{"formula": "La5Ru2Ge", "sg": "I4/mcm, No. 140", "xc": "r2SCAN meta-GGA", "interband ε2 (3 eV)": 17, "interband ε2 (5 eV)": 6.2}
{"formula": "Y2Rh3CuGa4", "sg": "P-4m2, No. 115", "xc": "r2SCAN meta-GGA", "states at the Fermi level per eV per atom of its element (Y 4d)": 0.75, "states at the Fermi level per eV per atom of its element (Rh 4d)": 0.59, "states at the Fermi level per eV per atom of its element (Cu 3d)": 0.18, "states at the Fermi level per eV per atom of its element (Ga 4s)": 0.061, "states at the Fermi level per eV per atom of its element (Ga 4p)": 0.46}
{"formula": "C24H22N4O6", "sg": "P-1, No. 2", "xc": "r²SCAN+rVV10", "electrons per atom (filled shells, N 2p)": 3.2, "band centre from the valence band top (filled shells, N 2p) [eV]": -5.97}
{"formula": "BaYGe4N7", "sg": "P63mc, No. 186", "xc": "HSE06 hybrid DFT", "computed least direct gap [eV]": 2.84, "computed band gap with spin-orbit coupling [eV]": 2.84}
{"formula": "FeCrO2Cl2", "sg": "Pmm2", "xc": "r²SCAN+U+rVV10", "electrons per atom (filled shells, Fe 3d)": 5.7, "band centre from the valence band top (filled shells, Fe 3d) [eV]": -6.55, "electrons per atom (filled shells, Cr 3d)": 4.1, "band centre from the valence band top (filled shells, Cr 3d) [eV]": -2.56, "electrons per atom (filled shells, O 2p)": 5.1, "band centre from the valence band top (filled shells, O 2p) [eV]": -3.92}
{"formula": "Pd2CuAl4", "sg": "P4/mmm, No. 123", "xc": "r2SCAN meta-GGA", "formation energy [eV per atom]": -0.6}
{"formula": "Ti2NiAs2", "sg": "P63/mmc, No. 194", "xc": "r2SCAN meta-GGA", "volume [Å³ per atom]": 15}
{"formula": "V2Ni9Ge", "sg": "P4/mmm", "xc": "r2SCAN meta-GGA", "resistivity times mean free path along worst axis [×10⁻¹⁶ Ω m²]": 26.7}
{"formula": "C3H2Cl3N3", "sg": "P21/c", "xc": "r²SCAN+rVV10 shifted to the HSE06 gap", "onset of direct absorption at 1 per μm [eV]": 4.72, "computed onset above band gap [eV]": 0.07, "onset of direct absorption at 10 per μm [eV]": 4.82, "direct absorption at 589 nm [per μm]": 0.00, "efficiency of an ideal solar cell 0.5 μm thick by direct absorption [%]": 0.0}
{"formula": "Rh3InSnS2", "sg": "R-3m, No. 166", "case": "119Sn Mössbauer effect", "xc": "r2SCAN meta-GGA", "isomer shift against CaSnO3 or SnO2 (Sn) [mm/s]": 2.03, "quadrupole splitting (Sn) [mm/s]": 2.48, "field gradient Vzz (Sn) [×10²¹ V/m²]": -29.9, "field gradient's asymmetry (Sn)": 0.00}
{"formula": "La5Pd2Au", "sg": "I4/mcm, No. 140", "xc": "r2SCAN meta-GGA", "net magnetic moment [μB per atom]": 0.2}
{"formula": "K2SrTh2Mo6O24", "sg": "P-1, No. 2", "xc": "r²SCAN shifted to the HSE06 gap", "refractive index at 589 nm (at 37° from c)": 2.16, "refractive index at 589 nm (at 53° from c)": 2.19, "refractive index at 589 nm (at 20° from a)": 2.23}